| formula | space group | case | functional | remark | result |
|---|---|---|---|---|---|
| hcp Al | P63/mmc | neutral Al vacancy, 48-atom cell | LDA | doubtful | density of electronic states g(E) within roughly 0.4 eV on either side of the Fermi level 0.430 states/eV per atom |
| Ga4Se3S | P3m1 | I substituting for Se (site 2 of 3), 1 in 12 | PBE+D3(BJ) | doubtful | energy of substitution 1.2 eV |
| ordered TiSi$_{0.5}$Ge$_{0.5}$ | C2/m | (100) slab, 6.5 Å thick film | WC | doubtful: it includes the strain energy of another functional's geometry | surface formation energy 1.2 J/m² |
| copper chromium diselenide (CuCrSe$_{2}$) | R3m | - | PBE | - | density of electronic states g(E) within roughly 0.2 eV on either side of the Fermi level 0.108 states/eV per atom; spin polarization ratio near the Fermi energy 87.03 %; highest spin magnetic moment among all atomic sites 3.231 μ_B |
| indium (In) | P6$_{3}$/mmc | - | PBE | - | density of electronic states g(E) within roughly 0.4 eV on either side of the Fermi level 0.498 states/eV per atom |
| AlIn$_{3}$P$_{2}$Sb$_{2}$ | R3m | neutral $\mathrm{V_{In}}$ (next to 1 P and 3 Sb), 32 atoms per supercell | PBE | doubtful | total spin magnetic moment of the cell 0.000 μ_B; highest spin magnetic moment among all atomic sites 0.000 μ_B |
| GaIn$_{2}$As$_{3}$ | - | (11$\bar{2}$0) slab, film thickness ~11 Å, {110}-oriented with respect to the parent cubic axes | optB86b-vdW | - | E$_{vac}$ − E$_{CBM}$ 4.4 eV |
| TaVN2 | Pmm2 | - | PBE | - | V/N 10 Å³ per atom |
| Nb$_{2}$SC MAX phase | P6$_{3}$/mmc | - | PBEsol | - | E$_{f}$ -0.9 eV per atom |
| 1T-titanium diselenide | - | 2D sheet, thickness of 3 layers | LDA | - | density of electronic states g(E) within roughly 0.2 eV on either side of the Fermi level 0.319 states/eV per atom |
| Ga$_{3}$InAl$_{2}$AsN$_{5}$ | P3 | - | PBEsol | - | V/N 13 Å³ per atom |
| SbBN$_{2}$ | R3m | (11$\bar{2}$0) slab, 4.3 Å thick film | PBE+D3 | doubtful: the cells may differ in a second way, such as a distortion that only some of them made, so their differences needn't come from the stated change | ionization potential (IP) 3.9 eV |